Calculations on Tc3Pt in P63/mmc with r²SCAN yield an E_form of -0.3 eV per atom.
Calculations on Sr2Ir3In5 in Cmc21 with r²SCAN yield an E_form of -0.4 eV per atom.
With r²SCAN, we obtain for La3Zn4In7 in C2/m, no. 12 an E_form of -0.5 eV per atom.
With r2SCAN+rVV10, we obtain for C5H8N6O in P-1, no. 2 an E_form of -0.3 eV per atom.
Calculations on Rb2WBr2Cl4 in I4/mmm, no. 139 with r2SCAN+U+rVV10 yield an E_form of -1.6 eV per atom.
Calculations on EuPdSn in Pnma, no. 62 with r²SCAN yield an E_form of -0.9 eV per atom.
Calculations on Mg2Au9Zn3 in C222 with r²SCAN yield an E_form of -0.3 eV per atom.
With r²SCAN, we obtain for Ba3Lu2O5Se in P4/mmm, no. 123 an E_form of -3.2 eV per atom.
Calculations on Rb3NaMn2O8 in P-3m1, no. 164 with r2SCAN+U yield an E_form of -1.7 eV per atom.
Calculations on Ba2SrY2Cu2PtO10 in C2/m, no. 12 with r²SCAN yield an E_form of -2.4 eV per atom.
Calculations on SrPdF4 in Fddd, no. 70 with r²SCAN yield an E_form of -2.8 eV per atom.
Calculations on Tl4SF2 in Cmcm, no. 63 with r2SCAN+rVV10 yield an E_form of -1.2 eV per atom.
With r²SCAN, we obtain for Rh3Al in I4/mmm an E_form of -0.5 eV per atom.
With r²SCAN, we obtain for Hf6NiSb2 in P-62m, no. 189 an E_form of -0.6 eV per atom.
Calculations on YZnSbO in P4/nmm, no. 129 with r²SCAN yield an E_form of -1.9 eV per atom.
With r²SCAN, we obtain for Y12Co6Cu in Im-3, no. 204 an E_form of 0.0 eV per atom.
Calculations on C4H4CdN4O6 in P21/c, no. 14 with r2SCAN+rVV10 yield an E_form of -0.3 eV per atom.
Calculations on La3Si2O8F in C2/c, no. 15 with r²SCAN yield an E_form of -3.6 eV per atom.
Calculations on Ba2PtSi3 in Pmm2, no. 25 with r²SCAN yield an E_form of -0.7 eV per atom.
With r²SCAN, we obtain for MnFeSi2 in Fm-3m, no. 225 an E_form of -0.2 eV per atom.
Calculations on Li2MnGeSe4 in Pmn21, no. 31 with r²SCAN yield an E_form of -0.9 eV per atom.
With r²SCAN, we obtain for Y2Fe3Ge5 in Ibam, no. 72 an E_form of -0.4 eV per atom.
Calculations on CaAgBiCl6 in P-31c, no. 163 with r2SCAN+rVV10 yield an E_form of -1.6 eV per atom.
Calculations on Ca3Ga2Sn2 in Immm, no. 71 with r²SCAN yield an E_form of -0.7 eV per atom.